Relaxed structures from a DFT study of these cases:
- an O vacancy with added S near the interface of amorphous La2O3 on amorphous SiO2
- an O vacancy near the interface of amorphous La2O3 on amorphous SiO2

They can include metastable forms and reference structures, such as a clean host or a free molecule. Learned potentials proposed many of the starting structures, and made any amorphous part.

A periodic cell (La36O123SSi35, charge +1, net moment 1 μB), relaxed in r2SCAN:
195
Lattice="11 0 0 0 11 0 0 0 26.0342" pbc="T T T"
Si 1.351 3.903 0.043
O 4.598 5.759 0.028
La 4.921 10.446 0.029
O 5.753 8.094 0.263
La 1.345 0.88 0.433
O 0.944 8.206 0.363
O 7.427 10.828 0.578
La 8.714 2.979 0.726
O 9.99 0.432 0.791
O 2.731 3.368 0.791
O 0.117 3.318 0.916
La 10.32 6.442 0.869
O 3.032 10.476 1.049
La 2.803 6.992 1.35
O 6.09 3.232 1.518
O 8.751 4.991 2.137
La 7.258 8.962 2.424
O 5.395 10.544 2.418
O 0.878 6.068 2.571
O 9.539 8.349 2.579
O 8.618 2.029 2.812
La 6.447 5.273 2.769
O 1.32 0.961 2.913
O 4.089 5.705 2.921
La 10.072 0.031 3.249
La 2.718 3.788 3.258
O 2.674 8.273 3.349
La 6.381 1.495 3.401
La 3.132 10.593 3.421
O 6.387 7.473 4.008
O 4.109 2.24 4.09
La 9.679 3.894 4.118
La 0.227 7.6 4.181
O 7.911 10.311 4.317
O 7 3.973 4.533
O 1.026 3.628 4.838
La 3.995 7.143 4.922
O 0.373 9.879 4.922
O 10.128 1.651 5.01
O 3.59 4.939 5.621
O 10.048 5.756 5.577
O 6.212 1.282 5.819
La 1.24 1.508 5.76
O 3.068 10.666 5.866
La 7.346 8.544 6.035
La 5.312 3.439 6.113
O 1.801 7.383 6.096
La 8.48 0.936 6.419
La 1.426 5.121 6.702
O 5.227 8.12 6.845
La 1.355 9.48 7.064
O 8.751 3.008 7.54
La 4.838 10.768 7.451
La 8.778 5.524 7.643
O 10.511 0.03 7.691
O 1.471 2.792 7.724
O 7.296 10.31 7.671
O 8.675 7.827 7.765
O 6.306 4.882 7.983
O 4.943 2.087 8.264
O 10.884 5.22 8.533
O 2.772 10.446 8.609
O 2.899 5.456 8.824
La 4.977 6.666 8.865
La 10.538 2.777 9.207
La 7.031 2.867 9.207
La 9.189 9.729 9.153
La 3.143 3.096 9.38
O 4.935 8.964 9.864
O 8.85 1.295 10.031
O 8.646 4.4 10.07
La 0.98 6.109 10.324
O 10.921 8.434 10.415
O 1.066 3.792 10.777
La 2.863 10.283 10.832
O 2.634 1.497 10.999
O 6.373 6.539 11.008
S 3.377 7.558 11.232
O 8.397 9.779 11.432
O 6.467 2.379 11.493
O 4.162 3.892 11.61
La 6.315 8.723 11.77
La 8.129 5.332 12.038
La 8.439 1.092 12.225
O 4.934 10.668 12.336
Si 5.398 3.167 12.393
O 10.73 6.275 12.639
La 10.267 8.758 12.618
La 1.901 2.755 12.675
O 10.972 1.484 12.951
O 1.518 9.799 12.984
O 8.797 3.334 13.227
O 6.111 4.387 13.191
La 4.36 5.895 13.17
O 4.641 2.13 13.432
O 1.994 5.1 13.388
O 8.234 7.583 13.388
Si 4.782 0.514 13.682
Si 0.562 5.667 13.895
O 5.752 7.622 13.977
O 9.514 10.684 13.993
O 3.373 0.183 14.412
Si 10.594 0.807 14.392
Si 2.043 10.242 14.432
O 6.127 0.31 14.603
O 10.7 4.502 14.646
Si 9.409 3.482 14.702
Si 7.224 7.724 14.651
O 0.876 6.862 15.003
O 0.904 0.178 15.151
O 9.939 2.046 15.268
O 2.452 8.931 15.312
O 7.395 9.144 15.417
O 3.482 6.425 15.51
O 8.241 4.064 15.69
O 7.54 6.59 15.763
Si 2.167 7.432 15.794
Si 6.713 10.511 15.903
O 5.624 4.883 16.154
Si 7.254 5.141 16.386
O 7.807 0.395 16.701
Si 4.221 5.486 16.68
O 5.452 10.222 16.881
O 3.124 4.347 17.005
O 2.061 7.437 17.408
O 0.961 2.938 17.732
O 4.459 6.473 17.929
Si 8.296 1.145 18.04
O 7.57 5.138 17.982
O 9.904 1.346 18.096
O 7.556 2.577 18.187
Si 2.371 3.561 18.209
Si 5.2 9.911 18.443
Si 3.304 7.5 18.466
O 3.393 2.393 18.639
O 3.906 8.971 18.586
Si 10.753 2.559 18.754
O 9.742 3.821 18.945
Si 8.119 3.921 18.903
O 6.537 9.183 19.044
O 4.878 0.284 19.241
O 7.901 0.351 19.38
O 1.96 4.556 19.427
Si 3.784 1.328 19.789
O 2.815 6.979 19.885
Si 7.615 9.915 20.019
O 0.392 2.16 20.197
O 2.464 0.529 20.275
O 9.048 9.188 20.259
O 7.568 4.047 20.414
Si 2.512 5.553 20.571
O 4.41 2.198 21.01
Si 1.12 0.995 21.07
O 3.882 4.865 21.085
O 0.33 8.187 21.238
O 0.066 10.785 21.152
Si 10.267 9.401 21.332
O 6.818 10.123 21.405
O 1.5 5.918 21.792
Si 4.397 3.563 21.873
Si 7.439 3.804 21.998
Si 1.336 7.473 22.291
O 2.86 8.087 22.282
O 5.871 3.861 22.43
O 1.631 1.543 22.508
O 8.006 2.344 22.459
O 8.166 4.989 22.799
O 9.563 9.424 22.778
Si 6.31 10.068 22.903
O 4.759 9.67 23.136
O 3.46 3.373 23.184
Si 3.877 8.345 23.489
O 6.386 0.529 23.597
O 7.183 9.005 23.749
Si 2.442 2.202 23.75
O 4.914 7.164 23.841
O 0.821 7.761 23.794
Si 7.574 1.629 23.86
O 9.018 7.117 24.013
Si 8.768 8.693 23.951
Si 8.34 5.656 24.259
O 8.819 0.831 24.544
O 1.329 2.969 24.675
O 0.981 10.338 24.741
O 3.376 1.349 24.76
O 7.017 2.697 24.904
O 3.051 8.643 24.869
O 6.902 5.934 24.999
Si 1.344 8.824 24.972
O 9.257 4.868 25.279
Si 5.564 6.814 25.316
O 9.19 9.29 25.393
La 4.885 3.482 25.659
O 1.368 5.48 25.887
Si 8.857 10.826 25.868

A periodic cell (La36O123SSi35, charge +2), relaxed in r2SCAN:
195
Lattice="11 0 0 0 11 0 0 0 26.0342" pbc="T T T"
O 4.548 5.831 0.037
Si 1.407 3.898 0.099
O 5.728 8.151 0.241
O 0.92 8.21 0.26
La 1.363 0.828 0.439
O 7.447 10.895 0.507
O 9.989 0.496 0.817
La 8.749 2.989 0.769
La 10.409 6.405 0.838
O 2.776 3.362 0.867
O 0.152 3.368 0.984
O 3.052 10.356 1.009
La 2.851 7.255 1.31
O 6.122 3.331 1.574
O 8.82 4.992 2.208
La 7.296 9.083 2.314
O 5.438 10.729 2.317
O 1.003 6.178 2.54
O 9.547 8.459 2.587
La 6.484 5.385 2.787
O 1.314 0.821 2.929
O 8.644 2.086 2.939
O 4.136 5.899 2.909
La 10.11 0.038 3.305
La 2.657 4.184 3.251
La 6.408 1.608 3.402
O 2.692 8.423 3.358
La 3.275 10.65 3.354
O 6.405 7.589 3.915
La 9.591 3.952 4.205
La 0.146 7.585 4.231
O 7.889 10.388 4.242
O 3.717 2.386 4.308
O 6.957 3.995 4.535
O 0.96 4.096 4.922
La 4.03 7.332 4.923
O 10.335 1.765 5.077
O 0.005 9.75 5.159
La 1.604 1.78 5.46
O 9.378 6.331 5.471
O 3.723 5.134 5.656
O 6.207 1.321 5.761
La 7.6 8.386 5.825
O 3.07 10.626 5.813
O 1.764 7.449 6.123
La 5.328 3.502 6.2
La 8.513 0.917 6.303
O 5.386 8.293 6.689
La 1.729 5.236 6.944
La 1.399 9.623 7.044
O 7.524 10.233 7.443
La 5.032 10.723 7.405
O 1.806 2.77 7.577
O 8.728 2.951 7.573
La 8.773 5.466 7.576
O 6.45 4.879 7.923
O 10.528 0.009 7.996
O 7.952 7.562 8.178
O 5.187 2.08 8.348
O 10.877 4.935 8.381
O 2.938 10.771 8.635
La 5.574 6.991 8.764
La 10.671 2.333 8.86
O 3.492 5.399 8.872
La 9.042 9.582 9.185
La 3.216 2.627 9.436
La 7.121 3.029 9.353
S 2.714 6.649 9.727
O 5.246 9.208 9.805
O 8.813 1.442 10.078
O 8.678 4.818 10.349
O 10.523 8.047 10.533
O 0.972 3.357 10.624
La 0.048 5.621 10.569
La 3.113 10.028 10.716
O 2.745 1.186 11.159
O 5.934 6.59 11.218
O 8.427 9.857 11.434
O 4.005 3.785 11.604
O 6.482 2.602 11.672
La 6.372 8.866 11.816
La 8.465 1.163 12.262
La 7.834 5.336 12.374
O 4.922 10.625 12.382
Si 5.237 3.199 12.503
La 1.817 2.615 12.632
La 4.117 6.058 12.678
La 10.166 8.685 12.696
O 1.642 9.482 12.847
O 10.293 6.141 12.932
O 10.939 1.283 12.989
O 1.714 5.122 13.026
O 8.847 3.337 13.32
O 5.727 4.508 13.33
O 8.024 7.682 13.392
O 4.542 2.082 13.482
Si 4.703 0.472 13.724
Si 0.436 5.554 13.927
O 5.54 7.639 13.922
O 9.343 10.603 14.027
Si 2.054 10.001 14.319
O 3.271 0.088 14.376
Si 10.528 0.612 14.425
O 6.049 0.288 14.642
Si 6.982 7.713 14.661
Si 9.484 3.369 14.798
O 10.858 4.275 14.76
O 0.886 6.732 14.978
O 0.801 10.782 15.045
O 2.578 8.713 15.171
O 9.959 1.889 15.307
O 3.482 6.165 15.363
O 7.18 9.067 15.53
O 7.379 6.459 15.616
Si 2.24 7.239 15.709
O 8.329 4.017 15.754
Si 6.632 10.519 15.963
O 5.665 4.628 16.227
Si 7.247 5.052 16.394
Si 4.243 5.299 16.584
O 7.783 0.385 16.707
O 3.128 4.2 16.988
O 5.38 10.351 16.968
O 2.119 7.306 17.315
O 0.976 2.81 17.761
O 4.497 6.369 17.776
O 7.626 5.162 17.974
Si 8.261 1.142 18.057
O 9.871 1.309 18.142
O 7.557 2.594 18.209
Si 2.388 3.448 18.216
Si 3.364 7.381 18.369
O 3.931 8.862 18.522
Si 5.175 9.869 18.491
O 3.416 2.301 18.694
Si 10.748 2.513 18.786
O 9.77 3.807 18.934
Si 8.15 3.94 18.908
O 6.542 9.14 19.026
O 4.829 0.157 19.405
O 7.824 0.348 19.384
O 1.967 4.472 19.408
O 2.89 6.878 19.8
Si 3.76 1.257 19.876
Si 7.62 9.884 19.992
O 0.358 2.15 20.25
O 9.08 9.205 20.195
O 2.414 0.495 20.348
O 7.614 4.1 20.425
Si 2.524 5.491 20.526
Si 1.085 0.999 21.135
O 4.389 2.135 21.093
O 3.865 4.799 21.097
O 0.382 8.218 21.142
Si 10.272 9.384 21.301
O 0.018 10.806 21.252
O 6.862 10.035 21.406
O 1.508 5.925 21.721
Si 4.402 3.527 21.908
Si 7.453 3.858 22.004
Si 1.375 7.487 22.194
O 2.91 8.081 22.207
O 5.882 3.864 22.426
O 8.041 2.415 22.487
O 1.628 1.57 22.557
O 9.546 9.294 22.734
O 8.136 5.059 22.834
Si 6.353 10.058 22.896
O 4.791 9.686 23.133
O 3.499 3.362 23.255
Si 3.9 8.35 23.434
O 6.45 0.534 23.559
O 0.835 7.787 23.69
Si 2.466 2.192 23.793
O 4.938 7.176 23.819
O 7.195 9.008 23.796
Si 7.6 1.667 23.863
Si 8.78 8.684 23.983
O 9.018 7.115 24.194
Si 8.311 5.654 24.321
O 8.881 0.905 24.529
O 0.982 10.364 24.702
O 3.398 1.317 24.796
O 1.367 2.939 24.754
O 3.041 8.654 24.793
O 7.003 2.68 24.947
Si 1.337 8.837 24.874
O 6.867 5.915 25.065
O 9.226 4.826 25.317
Si 5.545 6.851 25.315
O 9.245 9.362 25.375
La 4.906 3.565 25.694
Si 8.897 10.891 25.837
O 1.43 5.471 25.902
La 4.932 10.526 25.957

A periodic cell (La36O123SSi35, charge +2), relaxed in r2SCAN:
195
Lattice="11 0 0 0 11 0 0 0 26.0342" pbc="T T T"
La 4.903 10.494 0.051
La 1.322 0.925 0.333
O 4.705 5.832 0.274
O 5.832 8.176 0.296
O 0.921 8.224 0.364
O 7.413 10.904 0.635
La 8.718 3.054 0.732
O 2.716 3.463 0.682
O 9.977 0.5 0.791
O 0.129 3.373 0.888
La 10.239 6.527 0.865
O 2.981 10.524 1.034
La 2.722 7.005 1.395
O 5.897 3.225 1.523
O 8.624 5.033 2.138
O 5.327 10.611 2.439
La 7.268 9.023 2.464
O 0.785 6.091 2.574
O 9.549 8.359 2.556
La 6.203 5.346 2.69
O 1.317 1.185 2.833
O 8.537 2.084 2.82
La 2.314 3.832 3.09
La 10.098 0.18 3.222
O 3.878 5.628 3.192
La 6.372 1.572 3.304
O 2.553 8.313 3.293
La 2.996 10.595 3.385
O 6.292 7.536 3.958
La 9.396 4.12 4.23
La 0.178 7.662 4.189
O 6.806 3.959 4.405
O 8.033 10.302 4.355
O 3.454 2.507 4.637
O 0.558 10.076 4.83
O 10.138 1.827 4.93
O 0.852 3.997 4.915
La 4.011 7.462 5.026
O 9.446 6.163 5.496
La 1.284 1.75 5.618
O 6.149 1.321 5.652
O 3.396 10.077 5.715
La 7.557 8.409 6.044
La 5.214 3.522 6.078
O 1.67 7.48 6.166
La 8.472 1.001 6.295
O 3.975 5.559 6.427
La 1.642 5.195 6.865
O 5.441 8.156 6.911
La 1.442 9.662 6.995
La 4.991 10.804 7.243
O 8.786 3.06 7.491
O 7.405 10.368 7.544
O 1.59 2.811 7.637
O 10.571 0.294 7.651
La 8.838 5.615 7.812
O 6.454 4.879 7.992
O 8.731 7.902 8.001
O 5.085 2.151 8.161
O 2.904 10.789 8.499
O 10.997 5.186 8.553
La 4.876 6.411 8.563
La 10.589 2.629 9.009
O 2.899 5.162 9.008
La 7.093 2.896 9.22
La 9.261 9.906 9.156
La 3.174 2.676 9.388
O 8.904 1.3 10.014
O 8.645 4.47 10.123
O 4.392 8.44 10.072
O 0.201 9.126 10.447
La 1.144 5.713 10.466
O 1.075 3.501 10.751
La 2.428 10.127 10.752
O 2.635 1.286 11.148
S 3.445 7.551 11.147
O 6.241 6.438 11.335
O 8.358 9.765 11.391
O 6.48 2.2 11.461
O 4.194 3.728 11.565
La 6.3 8.686 11.806
La 8.158 5.3 12.131
La 8.507 1.085 12.23
O 4.812 10.465 12.316
Si 5.416 3 12.363
O 10.677 6.283 12.609
La 10.266 8.805 12.607
La 1.977 2.643 12.752
O 0.064 1.37 13.008
O 1.987 5.151 13.091
La 4.539 5.819 13.069
O 1.502 9.654 13.071
O 8.868 3.273 13.238
O 6.152 4.192 13.184
O 4.642 1.974 13.391
O 8.222 7.64 13.363
Si 4.742 0.353 13.64
Si 0.601 5.648 13.792
O 5.764 7.648 14.014
O 9.513 10.645 14.012
O 3.348 0.119 14.437
Si 10.635 0.721 14.445
O 6.123 0.145 14.521
O 10.837 4.41 14.544
Si 2.057 10.13 14.497
Si 9.513 3.429 14.7
Si 7.248 7.729 14.665
O 0.956 6.781 14.931
O 0.896 0.03 15.229
O 10.022 2 15.29
O 2.545 8.83 15.343
O 3.542 6.296 15.443
O 7.451 9.097 15.508
O 8.371 4.051 15.693
O 7.602 6.526 15.688
Si 2.243 7.314 15.755
Si 6.732 10.482 15.89
O 5.707 4.812 16.128
Si 7.33 5.1 16.367
O 7.8 0.45 16.629
Si 4.289 5.4 16.644
O 5.488 10.231 16.893
O 3.196 4.258 16.982
O 2.103 7.286 17.365
O 0.976 2.923 17.695
O 4.51 6.405 17.886
Si 8.294 1.139 18.004
O 7.623 5.13 17.964
O 9.903 1.337 18.066
O 7.563 2.571 18.205
Si 2.393 3.523 18.188
Si 3.346 7.428 18.416
Si 5.203 9.871 18.438
O 3.913 8.916 18.497
O 3.379 2.341 18.657
Si 10.768 2.541 18.719
O 9.767 3.806 18.937
Si 8.147 3.916 18.904
O 6.516 9.131 19.081
O 4.862 0.225 19.26
O 7.898 0.293 19.31
O 1.978 4.549 19.381
Si 3.779 1.279 19.802
O 2.863 6.963 19.858
Si 7.604 9.894 20.021
O 0.416 2.137 20.155
O 2.465 0.478 20.301
O 9.029 9.166 20.303
O 7.597 4.066 20.417
Si 2.529 5.539 20.532
O 4.414 2.161 21.017
O 3.9 4.841 21.034
Si 1.111 0.977 21.051
O 0.35 8.192 21.248
O 0.04 10.786 21.154
Si 10.268 9.39 21.351
O 6.816 10.174 21.408
Si 4.403 3.55 21.837
O 1.521 5.909 21.758
Si 7.441 3.832 21.997
Si 1.358 7.457 22.285
O 2.893 8.047 22.307
O 5.867 3.86 22.421
O 1.607 1.559 22.484
O 8.006 2.379 22.486
O 8.135 5.035 22.81
O 9.595 9.416 22.814
Si 6.306 10.088 22.903
O 3.45 3.404 23.149
O 4.771 9.646 23.164
Si 3.88 8.332 23.532
O 6.366 0.549 23.613
Si 2.415 2.246 23.701
O 7.187 9.024 23.741
O 0.839 7.741 23.792
Si 7.552 1.656 23.873
O 4.877 7.135 23.965
Si 8.766 8.723 23.981
O 9.007 7.145 24.096
Si 8.325 5.678 24.275
O 8.795 0.857 24.557
O 1.284 3.033 24.599
O 3.329 1.399 24.736
O 0.947 10.329 24.721
O 6.998 2.718 24.933
O 3.04 8.669 24.896
O 6.892 5.93 25.043
Si 1.332 8.821 24.963
O 9.256 4.879 25.277
Si 5.599 6.86 25.419
O 9.151 9.335 25.432
La 4.86 3.554 25.579
O 1.32 5.553 25.858
Si 8.828 10.876 25.892
Si 1.314 3.972 25.985

A periodic cell (La36O123SSi35, charge +4), relaxed in r2SCAN:
195
Lattice="11 0 0 0 11 0 0 0 26.0342" pbc="T T T"
O 5.951 8.15 0.221
O 4.882 5.783 0.299
La 1.472 0.879 0.352
O 1.072 8.184 0.379
O 7.585 10.958 0.644
La 8.921 2.983 0.655
O 2.9 3.421 0.734
O 10.16 0.413 0.839
La 10.442 6.45 0.78
O 0.325 3.378 0.974
O 3.121 10.504 1.027
La 2.914 7.003 1.35
O 6.135 3.152 1.464
O 8.809 4.961 2.098
La 7.45 8.908 2.231
O 5.513 10.523 2.293
O 1.065 5.993 2.481
O 9.684 8.266 2.537
La 6.389 5.223 2.629
O 8.897 2.062 2.841
La 6.695 1.409 3.096
La 2.298 3.91 3.133
O 1.613 1.09 3.177
O 4.068 5.514 3.245
O 2.85 8.291 3.315
La 3.379 10.497 3.334
La 10.299 10.996 3.351
O 6.484 7.448 3.807
La 9.517 3.986 4.112
O 8.103 10.404 4.087
La 0.256 7.387 4.223
O 7.059 3.81 4.398
O 0.746 4.226 4.958
La 4.227 7.215 4.96
O 10.346 1.563 5.137
O 3.293 3.11 5.13
O 0.106 9.544 5.248
O 6.032 1.194 5.368
O 9.369 6.391 5.381
La 1.584 1.651 5.696
La 7.885 8.389 5.719
O 3.078 10.624 5.811
O 1.927 7.234 6
La 5.412 3.511 6.098
La 8.367 1.167 6.176
O 5.606 8.37 6.58
La 1.993 4.987 6.844
O 4.306 5.596 6.787
La 1.562 9.309 7.026
La 5.157 10.719 7.076
O 7.745 10.366 7.323
La 9.153 5.426 7.54
O 9.131 2.886 7.651
O 6.835 4.73 7.751
O 1.962 2.619 7.891
O 8.145 7.552 7.986
O 5.564 2.001 8.083
O 0.289 5.243 8.366
La 5.895 6.699 8.379
O 0.185 10.61 8.66
O 3.505 10.684 8.854
La 10.942 2.264 9.278
La 7.392 2.99 9.265
O 1.931 7.684 9.257
La 9.08 9.72 9.28
La 3.585 1.948 9.442
S 3.301 7.211 9.907
O 8.846 1.246 10.131
O 8.82 5.001 10.13
La 0.215 5.962 10.521
La 1.652 9.974 10.555
O 10.598 8.498 10.729
O 1.842 1.262 10.789
O 0.562 3.732 10.899
O 6.006 6.705 10.865
O 3.523 8.197 11.187
O 6.323 2.746 11.426
O 3.786 3.72 11.404
O 8.104 9.775 11.454
La 6.035 8.824 11.83
La 7.778 5.381 12.128
La 8.117 1.09 12.316
Si 5.086 3.319 12.304
O 5.539 0.05 12.423
La 1.629 2.785 12.583
La 3.883 6.159 12.729
O 10.728 1.5 12.92
O 10.195 6.295 12.852
La 9.833 8.751 12.901
O 1.195 9.642 12.906
O 1.633 5.345 13.027
O 5.582 4.659 13.069
O 8.564 3.376 13.243
O 7.731 7.575 13.332
O 4.443 2.245 13.38
Si 4.755 0.666 13.684
O 3.273 0.029 13.917
Si 0.299 5.711 13.892
O 5.299 7.702 13.899
O 9.308 10.742 14.067
Si 1.907 10.189 14.244
Si 10.442 0.848 14.381
O 10.693 4.37 14.579
Si 6.753 7.771 14.635
Si 9.277 3.512 14.685
O 5.776 0.601 14.944
O 0.844 0.21 14.985
O 0.712 6.853 15.006
O 2.36 8.894 15.125
O 7.018 9.277 15.177
O 9.766 2.067 15.271
O 3.304 6.329 15.364
O 8.187 4.283 15.625
Si 2.072 7.421 15.716
O 7.144 6.714 15.791
Si 6.489 10.577 15.988
O 5.51 4.787 16.15
Si 7.089 5.203 16.394
Si 4.098 5.453 16.57
O 7.71 0.308 16.748
O 3.001 4.352 16.998
O 5.346 10.107 17.015
O 2.023 7.542 17.321
O 0.955 2.856 17.75
O 4.374 6.513 17.759
Si 8.252 1.115 18.04
O 9.859 1.323 18.048
O 7.485 5.138 17.97
O 7.516 2.555 18.157
Si 2.37 3.479 18.207
Si 3.241 7.489 18.413
O 3.461 2.335 18.545
Si 5.174 9.837 18.593
Si 10.705 2.528 18.732
O 3.878 8.908 18.766
O 9.705 3.812 18.864
Si 8.081 3.911 18.859
O 6.545 9.136 19.152
O 4.896 0.235 19.36
O 7.918 0.329 19.401
O 2.006 4.367 19.523
Si 3.802 1.337 19.771
O 2.698 6.869 19.774
Si 7.664 9.896 20.055
O 2.447 0.594 20.245
O 0.283 2.137 20.206
O 9.096 9.169 20.312
O 7.581 4.015 20.401
Si 2.524 5.484 20.562
Si 1.104 1.021 21.048
O 4.41 2.252 20.976
O 3.955 4.933 21.099
O 0.113 10.769 21.196
O 0.416 8.175 21.265
Si 10.337 9.377 21.357
O 6.912 10.155 21.463
Si 4.45 3.603 21.846
O 1.545 5.871 21.811
Si 7.489 3.778 21.982
Si 1.423 7.43 22.29
O 2.977 7.992 22.301
O 1.648 1.581 22.484
O 8.05 2.313 22.462
O 5.924 3.84 22.46
O 8.24 4.963 22.789
O 9.674 9.386 22.834
Si 6.425 10.002 22.945
O 3.518 3.404 23.178
O 4.883 9.576 23.213
Si 3.976 8.252 23.519
O 6.528 0.438 23.717
Si 2.503 2.212 23.692
O 7.285 8.894 23.749
O 0.927 7.741 23.808
Si 7.689 1.6 23.875
O 4.953 7.037 23.955
Si 8.873 8.657 23.991
O 9.155 7.083 24.126
Si 8.458 5.611 24.243
O 8.978 0.872 24.584
O 3.439 1.343 24.704
O 1.4 2.949 24.675
O 1.072 10.312 24.771
O 7.14 2.678 24.922
O 3.154 8.619 24.896
O 7.028 5.874 25.021
Si 1.453 8.795 24.969
O 9.4 4.807 25.242
Si 5.733 6.803 25.382
O 9.231 9.297 25.447
La 5.011 3.517 25.518
O 1.519 5.503 25.813
Si 9.003 10.86 25.9
Si 1.508 3.929 26.02
La 5.013 10.469 25.962

A periodic cell (La36O123SSi35, charge +4), relaxed in r2SCAN:
195
Lattice="11 0 0 0 11 0 0 0 26.0342" pbc="T T T"
O 4.85 5.822 0.344
O 5.919 8.181 0.261
La 1.44 0.872 0.373
O 0.973 8.139 0.38
O 7.518 0.014 0.604
La 8.798 2.995 0.621
O 2.864 3.342 0.724
La 10.514 6.241 0.66
O 10.08 0.522 0.782
O 0.241 3.553 0.907
O 3.061 10.42 1.051
La 2.907 7.102 1.351
O 6.139 3.243 1.453
O 8.796 5.074 2.031
La 7.42 9.095 2.302
O 5.448 10.648 2.358
O 1.009 6.045 2.511
La 6.375 5.333 2.633
O 8.805 2.191 2.78
O 1.51 1.23 2.928
O 9.688 8.721 2.922
La 2.424 3.929 3.097
La 6.616 1.531 3.211
La 10.247 0.182 3.288
O 4.075 5.607 3.28
O 2.737 8.334 3.27
La 3.214 10.601 3.382
O 6.531 7.549 3.794
La 9.574 4.115 4.029
La 0.412 7.653 4.106
O 8.037 10.617 4.159
O 7.069 3.934 4.407
O 3.486 2.722 4.814
O 0.931 4.135 4.996
La 4.246 7.438 5.01
O 10.242 1.845 5.06
O 0.728 10.184 5.06
O 9.549 6.405 5.378
O 6.18 1.312 5.562
La 1.455 1.864 5.645
O 3.713 9.862 5.639
La 7.954 8.349 5.693
O 1.94 7.406 6.007
La 5.405 3.553 6.086
La 8.415 1.188 6.246
O 5.85 8.208 6.614
O 4.266 5.603 6.813
La 1.938 5.23 6.905
La 1.761 9.547 6.977
La 5.283 10.646 7.133
O 7.926 10.274 7.312
La 9.256 5.44 7.534
O 6.936 4.707 7.706
O 1.802 2.867 7.771
O 9.264 2.889 7.809
O 8.25 7.481 8.053
O 3.183 0.07 8.195
O 5.524 2.079 8.194
O 0.367 5.902 8.429
La 5.947 6.65 8.409
O 0.148 10.579 8.768
La 10.873 2.023 9.338
La 3.436 2.116 9.255
La 7.391 3.013 9.305
La 9.111 9.509 9.266
O 4.917 8.929 9.408
S 3.586 8.055 9.5
O 8.79 1.227 10.188
O 8.856 4.982 10.247
La 1.603 9.915 10.649
O 0.749 3.607 10.748
La 0.077 5.803 10.665
O 2.031 1.129 10.849
O 10.729 8.388 10.784
O 5.936 6.53 11.032
O 3.25 7.966 11.07
O 3.841 3.763 11.394
O 6.395 2.772 11.507
O 8.178 9.671 11.458
La 6.091 8.764 11.735
La 8.1 1.022 12.348
Si 5.096 3.285 12.321
La 7.723 5.298 12.264
O 5.604 10.973 12.423
La 1.727 2.714 12.561
La 3.94 6.127 12.703
O 10.818 1.449 12.915
O 1.608 5.275 13.009
O 10.155 6.22 12.968
La 9.85 8.676 12.96
O 1.206 9.564 12.973
O 5.545 4.571 13.203
O 4.402 2.151 13.301
O 8.645 3.298 13.252
O 7.731 7.546 13.342
Si 4.782 0.593 13.656
Si 0.32 5.64 13.946
O 5.286 7.712 13.862
O 3.322 10.927 13.918
O 9.371 10.695 14.064
Si 1.945 10.13 14.289
Si 10.503 0.805 14.378
Si 6.728 7.762 14.621
Si 9.32 3.451 14.71
O 10.736 4.306 14.659
O 5.814 0.597 14.915
O 0.899 0.18 15.008
O 0.755 6.8 15.024
O 2.39 8.849 15.187
O 7.017 9.252 15.196
O 9.802 2 15.28
O 3.347 6.287 15.379
O 8.187 4.248 15.588
Si 2.109 7.364 15.743
O 7.093 6.666 15.754
Si 6.48 10.563 15.986
O 5.516 4.708 16.185
Si 7.089 5.162 16.375
Si 4.104 5.384 16.588
O 7.687 0.278 16.782
O 2.984 4.29 16.975
O 5.294 10.113 16.974
O 2.029 7.456 17.346
O 0.931 2.802 17.748
O 4.368 6.421 17.802
O 7.523 5.131 17.938
Si 8.222 1.093 18.074
O 9.832 1.28 18.087
O 7.506 2.546 18.154
Si 2.334 3.453 18.202
Si 3.248 7.426 18.435
O 3.426 2.326 18.585
Si 5.152 9.816 18.552
Si 10.691 2.488 18.749
O 3.881 8.858 18.734
Si 8.081 3.903 18.846
O 9.701 3.78 18.878
O 6.543 9.13 19.073
O 4.862 0.202 19.335
O 7.863 0.332 19.447
O 1.937 4.389 19.475
Si 3.771 1.294 19.78
O 2.703 6.858 19.817
Si 7.62 9.867 20.044
O 2.421 0.537 20.246
O 0.285 2.112 20.219
O 9.059 9.157 20.301
O 7.546 4.045 20.369
Si 2.466 5.457 20.561
O 4.389 2.183 20.999
Si 1.086 0.977 21.058
O 3.873 4.855 21.093
O 0.074 10.743 21.203
O 0.366 8.152 21.274
Si 10.289 9.356 21.361
O 6.816 10.032 21.436
Si 4.409 3.549 21.847
O 1.487 5.846 21.809
Si 7.442 3.822 21.949
Si 1.369 7.403 22.301
O 2.921 7.967 22.331
O 8.024 2.37 22.434
O 5.881 3.85 22.426
O 1.642 1.526 22.491
O 8.147 5.047 22.739
O 9.608 9.37 22.83
Si 6.352 9.991 22.935
O 3.51 3.342 23.199
O 4.812 9.577 23.241
O 6.463 0.466 23.615
Si 3.913 8.248 23.551
Si 2.49 2.153 23.705
Si 7.618 1.619 23.815
O 0.855 7.706 23.816
O 7.224 8.929 23.788
O 4.912 7.053 23.993
Si 8.813 8.681 24.016
Si 8.38 5.634 24.215
O 9.087 7.105 24.174
O 8.902 0.886 24.52
O 3.407 1.279 24.725
O 1.382 2.914 24.666
O 0.996 10.286 24.789
O 7.048 2.673 24.877
O 3.073 8.592 24.919
O 6.968 5.872 25.034
Si 1.371 8.77 24.98
O 9.34 4.764 25.138
Si 5.699 6.837 25.418
La 4.988 3.575 25.531
O 9.187 9.342 25.458
O 1.631 5.485 25.768
Si 8.937 10.914 25.859
Si 1.515 3.912 25.989
La 4.956 10.508 26.003
